Calculated properties

Compound  Symmetry  Functional  Formation enthalpy [eV per atom]
KSbCuO3  Imm2, No. 44  DFT (r2SCAN)  -0.9